* monoclinic Mg3HfTi2N6 [C2/m, #12], mobile holes (h⁺): r²SCAN+SOC (remark: The undoped crystal's own electrons and holes change the coefficient by 10 μV/K or more up to 10¹⁹ per cm³ at 900 K, and the second set's often at heavier doping and lower temperature too. Those values hang on the gap, and on giving electrons and holes the same relaxation time. r2SCAN usually makes a gap too narrow. HSE06 gives these bands a gap of 1.49 eV) highest power factor over relaxation time (with a coefficient of at least 100 microvolt per K, 300 K) 8.6 ×10¹⁰ W/(m K² s)
* monoclinic HfV2O6 [Cm, #8]: r²SCAN+U and HSE06 static dielectric constant 26.0
* orthorhombic DyAsSe [Pnma, #62], at 600 K: r2SCAN (remark: metallic, and in good metals electrons carry most of the heat; the lattice part leaves out scattering by electrons, so may be too high) lattice thermal conductivity (a) 1.4 W/(m K), lattice thermal conductivity (b) 3.7 W/(m K), lattice thermal conductivity (c) 3.2 W/(m K)
* triclinic V9S8 [P1, #1]: r²SCAN+U and HSE06 (remark: signs depend on the cell's orientation) piezoelectric stress coefficient (e21) -0.16 C/m², piezoelectric stress coefficient (e22) -0.23 C/m², piezoelectric stress coefficient (e23) -0.06 C/m², piezoelectric stress coefficient (e24) -0.09 C/m², piezoelectric stress coefficient (e25) 0.12 C/m², piezoelectric stress coefficient (e26) 0.03 C/m²
* rhombohedral Mg2HfSnO6 [R3, #146]: r2SCAN strongest infrared line 422 cm-1, strongest infrared line's intensity 1950 km/mol, total infrared intensity 8102 km/mol, highest polar longitudinal frequency 741 cm-1
* rhombohedral LiIrF6 [R-3, #148]: r2SCAN mean on site force constant (Li) 41 N/m, mean on site force constant (Ir) 980 N/m, mean on site force constant (F) 158 N/m
* La2Sn2O7 [Fd-3m], electrons: HSE06+SOC Seebeck coefficient at 900 K (doping 1e+18 per cm³) -501 μV/K, Seebeck coefficient at 900 K (doping 1e+19 per cm³) -305 μV/K, Seebeck coefficient at 900 K (doping 1e+20 per cm³) -130 μV/K
* trigonal AgInP2Se6 [P-31c, #163], free carriers (electrons): r²SCAN+SOC (remark: The undoped crystal's own electrons and holes change the coefficient by 10 μV/K or more up to 10¹⁸ per cm³ at 900 K, and the second set's often at heavier doping and lower temperature too. Those values hang on the gap, and on giving electrons and holes the same relaxation time. r2SCAN usually makes a gap too narrow. HSE06 gives these bands a gap of 1.42 eV) highest power factor over relaxation time (with a coefficient of at least 100 microvolt per K, 300 K) 1.9 ×10¹⁰ W/(m K² s), highest power factor over relaxation time (with a coefficient of at least 100 microvolt per K, 600 K) 5.1 ×10¹⁰ W/(m K² s), highest power factor over relaxation time (with a coefficient of at least 100 microvolt per K, 900 K) 11 ×10¹⁰ W/(m K² s)